Computed values

V4Ge2N in Pbam by DFT-r2SCAN => states at the Fermi level per eV per atom of its element (V 3d) 0.76, states at the Fermi level per eV per atom of its element (Ge 4s) 0.007, states at the Fermi level per eV per atom of its element (Ge 4p) 0.10, states at the Fermi level per eV per atom of its element (N 2p) 0.046
CaPd3In5 in Cmcm by DFT-r2SCAN => states at the Fermi level per eV per atom of its element (Ca 3d) 0.28, states at the Fermi level per eV per atom of its element (Pd 4d) 0.17, states at the Fermi level per eV per atom of its element (In 5s) 0.059, states at the Fermi level per eV per atom of its element (In 5p) 0.35
Zr3GaO in Cmcm by DFT-r2SCAN => states at the Fermi level per eV per atom of its element (Zr 4d) 0.67, states at the Fermi level per eV per atom of its element (Ga 4s) 0.014, states at the Fermi level per eV per atom of its element (Ga 4p) 0.17, states at the Fermi level per eV per atom of its element (O 2p) 0.043
inverse perovskite Sc3InC by DFT-r2SCAN => states at the Fermi level per eV per atom of its element (Sc 3d) 0.10, states at the Fermi level per eV per atom of its element (In 5s) 0.00, states at the Fermi level per eV per atom of its element (In 5p) 0.018, states at the Fermi level per eV per atom of its element (C 2p) 0.002
Ba2PtCuZn6 in R-3m by DFT-r2SCAN => states at the Fermi level per eV per atom of its element (Ba 5d) 1.17, states at the Fermi level per eV per atom of its element (Pt 5d) 0.22, states at the Fermi level per eV per atom of its element (Cu 3d) 0.074, states at the Fermi level per eV per atom of its element (Zn 3d) 0.009
TiCo4Al5 in P4/mmm by DFT-r2SCAN => states at the Fermi level per eV per atom of its element (Ti 3d) 1.23, states at the Fermi level per eV per atom of its element (Co 3d) 0.50, states at the Fermi level per eV per atom of its element (Al 3p) 0.14
La2Ni5Ir5 in Pmmm by DFT-r2SCAN => states at the Fermi level per eV per atom of its element (La 5d) 0.18, states at the Fermi level per eV per atom of its element (La 4f) 0.070, states at the Fermi level per eV per atom of its element (Ni 3d) 0.80, states at the Fermi level per eV per atom of its element (Ir 5d) 0.86
Sr2MgPd4Ga3 in P-4m2 by DFT-r2SCAN => states at the Fermi level per eV per atom of its element (Sr 4d) 0.44, states at the Fermi level per eV per atom of its element (Pd 4d) 0.25, states at the Fermi level per eV per atom of its element (Ga 4s) 0.082, states at the Fermi level per eV per atom of its element (Ga 4p) 0.68